r2SCAN+rVV10 run on Cu2ZnGaTe4 [I-42m], (001) surface, ending in half a plane of Cu over 2 Te finished: isotropic surface stress f (tensile positive) = 0.4 N/m
DFT (r2SCAN) run on L12 PtCu3(110), outermost layer a half layer of PtCu, subsurface 2 Cu finished: isotropic surface stress f (tensile positive) = 1.7 N/m
DFT (r2SCAN) run on Ag2CO3 [P21/m], (11-1) surface, ending in AgO over C finished: isotropic surface stress f (tensile positive) = 0.2 N/m
DFT (r2SCAN) run on YFe2B2(103) [I4/mmm, No. 139], outermost layer Fe, subsurface B finished: isotropic surface stress f (tensile positive) = 1.1 N/m
DFT (r2SCAN) run on Pt2Al [Pnma], (210) surface, ending in PtAl over Pt finished: isotropic surface stress f (tensile positive) = 3.7 N/m
DFT (r2SCAN) run on monoclinic perovskite BiMnO3(001) [C2/c, No. 15], outermost layer a half layer of Mn, subsurface O finished: isotropic surface stress f (tensile positive) = 0.1 N/m
DFT (r2SCAN) run on Pt5ZnAs(101) [P4/mmm, No. 123], outermost layer a half layer of Pt, subsurface Pt and Pt finished: isotropic surface stress f (tensile positive) = 0.6 N/m
DFT (r2SCAN) run on Ba6Ge5N2(001) [Pmmn, No. 59], outermost layer 2 Ba, subsurface BaGe2 finished: isotropic surface stress f (tensile positive) = 0.6 N/m